DFT results

At the r2SCAN level, Al on Si's site next to B on C's site in 4H-SiC in P63mc (in its lowest form at each charge) (remark: not checked against measurements) shows a relaxation volume for q = +4, EF at the VBM of 1.0 Å³, a relaxation volume in charge state +4 with the Fermi level at the conduction band minimum of 2.4 Å³, a ∂E^f/∂ε_biax, (001) plane, tensile ε > 0, q = +4, EF = VBM of -162 meV/% and a dE_f/dε (uniaxial stress ∥ [100], tensile ε > 0, q = +4, EF = E_VBM) of -65 meV/%.
At the B3LYP-D4/C-PCM level, TS2 of aqueous Si-N scission by H2PO4⁻ (silicon nitride modeled as the cluster Si(NHSiH3)F2-NHSiH3) (3 further explicit waters, etchant at 1 mol/L, associative path; at this point: 2 H transfers) shows a d(Si–N) for the bond to the leaving group of 1.805 angstrom and an imaginary-mode frequency νi (magnitude) of 919 1/cm.
At the LAK with a full core hole on r2SCAN geometries level, a random O atom in In-Ga-Zn oxide (amorphous, 2:3:1 metal atomic ratio) (defect-free) (remark: such values missed their lab check; a learned potential made the glass) shows a normalized first moment of the O K-edge absorption spectrum over 528–548 eV (1 eV broadening, calibrated to the measured ZnO peak, 4-site average for O bound to 1 In, 2 Ga and 1 Zn) of 538.47 eV and a normalized first moment of the O K-edge absorption spectrum over 528–548 eV (1 eV broadening, calibrated to the measured ZnO peak, 3-site average for O bound to 1 In, 1 Ga and 1 Zn) of 538.39 eV.
According to r2SCAN ΔSCF, an In atom (with a share of the trapped electrons; neighbours O at 2.08, 2.11 and 2.28 Å; nearest metal In at 2.82 Å; 3.17 Å from the defect) at interstitial H (charge -1; as a hydroxyl; nearest metals In at 2.6 Å, In at 2.7 Å, In at 3.2 Å, In at 3.2 Å and In at 3.4 Å) in amorphous In-Zn oxide (In:Zn = 1:1) (remark: not checked against measurements; a learned potential made the glass; it may ionize in a larger cell; metals trap two of the electrons, and in HSE06 such forms are almost never as stable as charge +1; without the cell's charged background, about 0.2 eV higher per unit of positive charge) has an In 3d XPS binding energy shift vs. the mean over In atoms in the defect-free film of -0.31 eV.
At the r2SCAN ΔSCF level, a Ga atom (neighbours O at 1.81, 1.83, 1.83 and 1.85 Å; nearest metal Ga at 2.99 Å; 2.44 Å from the defect) at interstitial H (charge +1; as a hydroxyl; nearest metals Ga at 2.4 Å, In at 2.6 Å, In at 2.7 Å, In at 3.0 Å and Ga at 3.1 Å) in a-In-Ga-O (cation ratio In:Ga = 1:2) (remark: not checked against measurements; a learned potential made the glass; without the cell's charged background, about 0.2 eV higher per unit of positive charge) shows a Ga 2p XPS binding energy shift vs. the mean over Ga atoms in the defect-free film of 0.63 eV.
At the PBEsol on HSE06 geometries level, C on Si's site next to Ti on Si's site in β-Si3N4 in P63/m (charge -1, spin 1/2, about Cs symmetry, nucleus: N with 1 C at 1.34 Å, 1 Si at 1.71 Å and 1 Ti at 1.99 Å, 1.99 Å from the atom with the most spin) shows an isotropic part of the nitrogen-14 hyperfine tensor of -5.17 MHz, a ¹⁴N anisotropic hyperfine constant b (A∥ = a + 2b) of -0.59 MHz and a Voronoi spin population of the atom of 0.019 electrons.
At the HSE06 + one-dimensional multiphonon theory level, C_B in h-BN in #194 (net spin 0 μB at charge +1 and 1 μB at charge 0) (remark: other routes probably dominate; such values missed their lab check badly, and real capture can be far faster) shows a direct nonradiative multiphonon electron capture cross section at T = 300 K, initial charge state +1 of 2.1e-18 cm², a direct nonradiative multiphonon electron capture cross section at T = 150 K, initial charge state +1 of 3.9e-18 cm², a direct nonradiative multiphonon electron capture cross section at T = 450 K, initial charge state +1 of 1.6e-18 cm², a direct multiphonon electron capture coefficient at 300 K for the defect in charge state +1 of 2.2e-11 cm³/s and a local Arrhenius activation energy of the electron-capture cross-section σn at about 300 K, trap charge +1 before capture of -0.02 eV.
According to PBE0-D3(BJ)//ωB97X-D3(BJ), the gas-phase proton-transfer reaction SnClI3 + HI → SnI4 + HCl (remark: the same calculation in ωB97M-V missed its lab check on activation energies) has an activation enthalpy at 298 K relative to the separated reactants on the singlet surface of 60.0 kJ mol⁻¹.
At the r2SCAN+rVV10 level, a surface F atom (bonded to Hf, and to Hf of the adsorbate; 2.1 Å below the adsorbate-free surface's top heavy atom; one of 2 alike) beside intact adsorbed HfCl4 on non-crystalline HfO2 carrying 6.7 fluorine atoms per nm² of surface (coverage 0.84 per nm²) (remark: one small patch, and a learned potential made the glass; the surface is metastable, as it has a lower form; a bond of the surface opens) shows a F–Hf bond length of 2.08 angstrom and a bond length between surface F and adsorbate Hf of 2.17 angstrom.
According to r2SCAN on r2SCAN+rVV10 geometries, a Cl atom (bonded to Si) of intact adsorbed SiMeCl3 on bare (110)-oriented molybdenum surface (coverage 0.89 per nm²) (remark: at best metastable, as a reacted form is lower; the hole is probably overscreened in this small cell; a charge-transfer final state, so the main line may lie higher) has a Bader atomic charge q(Cl) in the core-hole final state, hole charge counted of -0.10 e and a number of electrons gained by the adsorbate on core-hole formation from Bader analysis, which overestimates the charge transfer of 0.68.
According to rev-vdW-DF2, the elementary step NHNH* → 2NH* on the Pt(111) surface (remark: this method missed its lab check) has an Ea from the adsorbed reactant of 1.41 eV and an ETS relative to the gas-phase reactant of -0.21 eV.
At the rev-vdW-DF2 level, the band of the Si-O stretch of OH bonded to Hf and Si (one mode per cell) at the reacting site after the step Ta-O-H* + HfCl4 → Ta-O-HfCl3* + HCl (earlier: TaCl5 binds at O-H and loses Cl as HCl, then H2O replaces the grafted group's Cl with OH, releasing HCl (four times)) on (101) surface of α-cristobalite SiO2 with 4.9 Q³ silanols/nm² (1.6 nm² cell) (remark: the product may have lower forms) shows an avg. bond length (stretching bonds) of 1.677 angstrom.
According to RPBE//r2SCAN+rVV10, the reaction NH2* → NH* + H* (ligand's decomposition on a metal; following NH3 → NH2* + H) on bare Ir(111) facet (1.02 nm² cell) (remark: not checked against measurements) has an energy barrier of 1.19 eV and an energy barrier of the reverse step of 1.14 eV.
At the r2SCAN level, migration of the C interstitial in PtAl2 in #225 (at rest C takes a site of Pt and pushes that atom out, at the highest saddle for diffusion in three dimensions, C next to 2 Al and 2 Pt) shows a shortest C-Al interatomic distance of 1.93 angstrom, a shortest C-Pt interatomic distance of 2.05 angstrom, a separation of the carbon atom from the closest ideal C-neighboring aluminum lattice site of 1.62 angstrom and a site-to-site distance d for the C jump of 1.49 angstrom.
At the PBEsol on r2SCAN+rVV10 geometries level, a short-circuited ZrN(111)/HfO2(001)/ZrN(111) capacitor with a polar Pca2_1 film and N-terminated electrodes (8 cation planes thick, rock-salt ZrN strained to fit the film, abrupt single-domain model, polarization counted from cubic fluorite) (remark: the same calculation in HSE06 missed its lab check; the electrode is strained by up to 6.9%; an electrode reconstructed) shows a depth of the valence-band maximum below the electrode Fermi level (P toward the interface) of 0.79 eV.
According to r2SCAN, a Zn atom (with a share of the trapped electrons; neighbours O at 1.95, 2.00 and 2.13 Å; nearest metal Zn at 2.49 Å; 1.78 Å from the defect) at an O vacancy (charge 0; the missing O was bonded to 1 In, 1 Ga and 2 Zn; nearest metals Zn at 1.8 Å, In at 1.9 Å, Zn at 1.9 Å, Ga at 2.5 Å and Zn at 3.4 Å) in In-Ga-Zn oxide (amorphous, 1:1:2 metal atomic ratio) (remark: a learned potential made the glass) has a change in atomic-sphere s occupancy Δns (same atom, with the defect minus without) of 0.05.
According to r2SCAN+rVV10, a C atom (in C4H12N2Sn; bonded to 3 H and N; C-N 1.47 Å; one of 2 alike) of reacted Sn(NMe2)4 (split into C4H12N2Sn (on Al and N), C2H6N (on Al and N) and C2H6N (on Al)) on bare AlN(10-10) surface (coverage 0.59 per nm²) (remark: other products may be lower) has a distance from C to its nearest bonded H neighbour of 1.09 angstrom, a d_max(C–H) of 1.10 angstrom and a height z (z = 0 at the top heavy atom of the adsorbate-free surface) of 2.9 angstrom.
At the LC-ωPBE-D3(BJ)/SMD//B3LYP-D4 level, the splitting of the Si–O linkage of Si(NH2)(OH)2-OSiH3 (a molecular model of silicon oxynitride) by H3PO4 acting with the H3O⁺ cation in aqueous media (3 further explicit waters, etchant at 1 mol/L, its parts already together, an alternative to the lowest path found, associative path) (remark: this method missed its lab check) shows a Gibbs free energy of activation ΔG‡ at 25 °C for the greatest climb from the reactants or any previously reached minimum of 54.2 kJ mol⁻¹.
At the ωB97X-D3(BJ) level, the post-reactive complex in the gas-phase reaction of GaF3 with HBr to give GaBrF2 and HF (singlet) shows a relative entropy at 298 K and 1 bar (vs. separated reactants) of -112.3 J/(mol K) and a sum of Hirshfeld charges on the atoms of the first reactant of -0.10 e.
According to LAK on r2SCAN geometries, an O atom (bonded to 4 Zn; 2.82 Å from the defect) at interstitial H (charge -1; as H on metal; nearest metals Zn at 1.6 Å, Zn at 1.7 Å, Zn at 2.8 Å, Zn at 2.8 Å and Ga at 2.9 Å) in In-Ga-Zn oxide (amorphous, 1:3:6 metal atomic ratio) (remark: such values missed their lab check; a learned potential made the glass; usually not the lowest form at this charge; includes a lasting rearrangement of the glass) has a C_Q(¹⁷O) of 3.57 MHz.
According to HSE06, Bi_Ge in cristobalite-like GeSe2 in #122 (with the pure elements as reservoirs) (remark: not checked against measurements) has a formation energy ΔEf with the Fermi level at the center of the bandgap of 1.24 eV, an energetically most favorable charge state, Fermi level halfway between VBM and CBM of -1 e, a formation energy (charge +1, Fermi level at VBM) of 0.77 eV, a formation energy (charge 0, Fermi level at VBM) of 1.56 eV and a formation energy (charge -1, Fermi level at VBM) of 2.46 eV.
At the HSE06 level, Fe_C in diamond (C) (charge +1, spin 1/2, about D2d symmetry, nucleus: C with 4 C at 1.51 to 1.55 Å, 2.54 Å from the atom with the most spin, mean of 4 alike) shows an isotropic HFCC for ¹³C of 19.4 MHz, a b(¹³C) (where A∥ = a + 2b) of 2.65 MHz, a Voronoi spin population of the atom of 0.014 electrons, an atomic s spin population ρs (PAW sphere) of 0.003 electrons and a PAW-sphere p spin population of the atom of 0.010 electrons.
According to r2SCAN+rVV10, the removal of one surface atom as SiBr2(g) on Si(111)-(2×2) with adatoms and rest atoms, originally bare, with an adsorbed HBr density of 3.9 nm⁻² (1.53 nm² cell) (remark: not checked against measurements; a rebuilt layer, which a real surface needn't reach; an upper bound) has a lowest removal energy found among the sites, with any ligands supplied by the surface of 4.14 eV.
According to r2SCAN+rVV10//rev-vdW-DF2, the reaction CO* → C* + O* on Al/Co-terminated CoAl(110) precovered with 6.6 AlCl per nm² (0.91 nm² cell) (remark: not checked against measurements; the slab's lower magnetic state isn't used) has a reaction energy at infinite separation of the adsorbed species of 0.44 eV.